Calculated properties

A neutral missing Al atom (site 1 of 4) in ordered AlP0.25Sb0.75 (space group R3m) (32-atom supercell, elemental reference states) was studied in DFT (r2SCAN) (remark: doubtful), where its E_form equals 2.7 eV.

Within DFT-LDA, a neutral Zr self-interstitial in CuZr2Hf (space group P4/mmm) (32-atom supercell, elemental reference states) (remark: doubtful: it includes the strain energy of another functional's geometry) is found to have an E_form of 2.1 eV.

Within r2SCAN+rVV10, a neutral missing Co atom (site 2 of 3) in Co3Fe5B8 (space group Pm) (32-atom supercell, elemental reference states) (remark: doubtful: it includes the strain energy of another functional's geometry) is found to have an E_form of 1.6 eV.

A neutral missing Mo atom (next to 2 Al, 4 Mo and 2 Ti) in AlMo6Ti (space group C2/m) (24-atom supercell, elemental reference states) was studied in DFT-LDA (remark: doubtful: it includes the strain energy of another functional's geometry), where its E_form equals 3.2 eV.

A neutral missing Zn atom (site 1 of 3) in Zn3PdSr4 (space group Pmm2) (32-atom supercell, elemental reference states) was studied in DFT (PBEsol), where its E_form equals 0.7 eV.

Within r2SCAN+D3(BJ), a neutral Br-on-I antisite in AcBr2I (space group Cmcm) (24-atom cell, from the pure elements) is found to have an E_form of -0.5 eV.

Within r2SCAN+rVV10, neutral Ta on the Pt site in Pt2FeTa (space group I4/mmm) (36-atom supercell, elemental reference states) is found to have an E_form of 2.1 eV.

A neutral missing Mg atom (next to 1 S and 3 Se) in Zn4Mg3S2Se5 (space group R3m) (42-atom supercell, elemental reference states) was studied in DFT (PBEsol) (remark: doubtful), where its E_form equals 4.9 eV.

Within PET-MAD-S 1.6 (machine-learned potential), a neutral missing Zr atom in ZrScP2 (space group R-3m) (52-atom supercell, elemental reference states) is found to have an E_form of 3.4 eV.

Within DFT (r2SCAN), neutral Ga on the In site (site 1 of 4) in GaIn2PAs2 (space group P3m1) (48-atom supercell, elemental reference states) is found to have an E_form of -0.2 eV.

A neutral missing Sn atom in SnGa2Sc5 (space group Fmmm) (32-atom supercell, elemental reference states) was studied in r2SCAN+SOC, where its E_form equals 3.9 eV.

A neutral Mo-on-V antisite in VMo2 (space group Cmcm) (36-atom cell, Mo-rich) was studied in DFT (PBEsol), where its E_form equals -0.1 eV.